We ran PET-MAD-S 1.6+D3(BJ) (machine-learned potential) on the gold chloride AuCl (#141) and found that its volume is 24.3 Å³/atom.

When a two-dimensional structure of ordered InTe₀.₅Se₀.₅ (#160) (2 ML) is calculated with HSE06@PBE, the calculated smallest direct gap is 1.407 eV.

When Ta2W2S5Se3 (Cm) is calculated with LAK (remark: doubtful), the density of states within about 0.4 eV of the Fermi level is 0.407 states/eV per atom.

When the (110) surface plane of ordered Hf₀.₅Ti₀.₅GeSi (#22) (d_slab = 6.5 Å) is calculated with DFT (PBEsol), the density of states within about 0.2 eV of the Fermi level is 0.479 states/eV per atom.

When the (101̄1) surface plane of Cu₄Al intermetallic (#166) (d_slab = 9.0 Å) is calculated with DFT (PBEsol), the calculated band gap is 0.00 eV.

We ran DFT (PBEsol) on the (001) surface plane of tantalum hafnium silicide Ta₂HfSi₆ (#21) (d_slab = 19.9 Å) and found that its mean distance to the nearest neighbour is 2.585 Å, its distance between the film's outermost nuclei is 17.86 Å and its shortest distance between two atoms is 2.548 Å.

When AgLiBaGeSe₄ (#82) is calculated with DFT (PBEsol), the longitudinal speed of sound in a polycrystal is 3.411 km/s, the transverse speed of sound in a polycrystal is 1.770 km/s and the elastic Debye temperature is 200.9 K.

We ran DFT (PBE) on Ga substituting for Ge (site 1 of 2) in Ge3SiO8 (C2/m) (16.7% Ga) and found that its calculated widest gap near the Fermi level is 2.027 eV and its calculated gap between filled and empty levels is 0.000 eV.

When NaScHgCd intermetallic (#99) is calculated with DFT (PBEsol) (remark: without LO-TO splitting), the highest zone-center phonon is 176 cm-1.

When a two-dimensional structure of 1T-SnS₂ (1 layer thick) is calculated with PBE+D3(BJ), the hole mass (harmonic mean over directions) is 0.478 m_e.

We ran MACE-MPA-0 (machine-learned potential) on substitutional Zr on the Hf site (Zr_Hf) in ordered Hf₀.₅Ti₀.₅N (#123) (substitution level 1/8) and found that its substitution energy is 0.37 eV.

When NaH3SeO5 (Cc) is calculated with DFT (PBEsol), the formation energy is -1.12 eV/atom.

When Pb substituting for Al in GaAlB4N6 (Cm) (1 in 6) is calculated with r2SCAN meta-GGA, the lattice constant a is 10.28 Å, the lattice constant b is 2.739 Å, the lattice constant c is 6.858 Å, the mean distance from the doped site to its 4 nearest neighbours is 2.095 Å and the change in volume per atom is 3.212 %.

We ran WC on the (101) surface of L10 NiFe (P4/mmm) (12.3 Å film) and found that its magnetic moment is 1.67 μB/atom.

We ran DFT (PBE) on a neutral O vacancy in LiCuO (Cmme) (24-atom cell) and found that its mean outward shift of the defect site's first shell of neighbours is -0.130 Å and its largest shift of a host atom is 0.239 Å.

We ran PET-OMAD-S (machine-learned potential) on the (110) surface of WMo (P4/mmm) (9.0 Å film) and found that its surface energy is 3.24 J/m2.

We ran DFT (PBEsol) on the (112̄0) surface plane of potassium gadolinium oxide KGdO₂ (#166) (d_slab = 3.5 Å) and found that its mean distance to the nearest neighbour is 2.223 Å, its distance between the film's outermost nuclei is 1.935 Å and its shortest distance between two atoms is 2.098 Å.

When Hg4ZnSe5 (R3m) is calculated with PET-OMAD-S (machine-learned potential), the elastic constant C44 is 13.48 GPa, the Poisson's ratio (Hill average) is 0.366, the longitudinal speed of sound in a polycrystal is 3.074 km/s, the transverse speed of sound in a polycrystal is 1.412 km/s and the elastic Debye temperature is 157.0 K.

When the (110) surface plane of HfTi₂CN₂ (#139) (d_slab = 4.4 Å) is calculated with DFT (PBEsol), the surface energy is 1.63 J/m2.

We ran PBE0@PBE on the (010) surface plane of M'-TaYO₄ (#13) (d_slab = 16.6 Å) and found that its ionization potential is 9.18 eV.

When the (112̄0) surface plane of ordered SnS₀.₄Se₀.₆ (#166) (d_slab = 8.4 Å) is calculated with DFT (PBE), the surface energy is 0.16 J/m2.

We ran PET-MAD-S 1.6 (machine-learned potential) on In2Ga2Sb3P (Fmm2) and found that its formation energy is -0.24 eV/atom.

When the mercury rhenium oxide HgReO₃ (#221) is calculated with AM05, the density of states within about 0.4 eV of the Fermi level is 0.529 states/eV per atom.

When the zirconium copper palladium silicide Zr₃Cu₂Pd₂Si₂ (#38) is calculated with DFT (PBEsol), the density is 7.840 g/cm³, the mean distance to the nearest neighbour is 2.521 Å, the lattice constant a is 3.849 Å, the lattice constant b is 11.34 Å, the lattice constant c is 6.505 Å and the mean distance from Cu to its 9 nearest neighbours is 2.647 Å.

When substitutional Hf on the Nb site (Hf_Nb) in ordered Ta₀.₅Nb₀.₅C (#164) (substitution level 1/8) is calculated with PET-OMat-S (machine-learned potential), the substitution energy is -0.65 eV.

In experiments on the (110) surface of GaSb (F-43m), the ionisation energy is 4.76 eV (single crystal, (110) face, photoelectric threshold). When the (110) surface plane of zinc blende GaSb (#216) (d_slab = 13.0 Å) is calculated with HSE06 hybrid DFT, the ionization potential is 4.86 eV.

When substitutional In on the Zn site (In_Zn) in ZnMgSiO₄ (#24) (substitution level 1/4) is calculated with DFT (PBEsol), the lattice constant a is 6.533 Å, the lattice constant b is 6.973 Å, the lattice constant c is 7.237 Å, the mean distance from the doped site to its 4 nearest neighbours is 2.182 Å and the change in volume per atom is 3.815 %.

We ran r²SCAN+rVV10 on the (010) surface plane of ordered Sc₀.₅Al₀.₅N (#33) (d_slab = 13.7 Å) and found that its electron affinity is 1.81 eV.

We ran r2SCAN meta-GGA on Si substituting for P in Ga4N3P (P3m1) (1 in 4) (remark: doubtful: it includes the strain energy of another functional's geometry) and found that its substitution energy is 1.41 eV.

When a sheet of VSe2 is calculated with DFT (PBE), the density of states within about 0.4 eV of the Fermi level is 0.587 states/eV per atom.

We ran DFT (PBE) on a two-dimensional structure of yttrium fluoride YF and found that its mean distance to the nearest neighbour is 2.379 Å, its height between the outermost atoms is 5.108 Å and its mean distance from F to its 3 nearest neighbours is 2.379 Å.

In the lab, bulk GaN (P63mc) shows a band gap of 3.39 eV (300 K). We ran PBE+D4 on the (101̄0) surface plane of hexagonal GaN (d_slab = 5.6 Å) and found that its calculated smallest direct gap is 1.898 eV.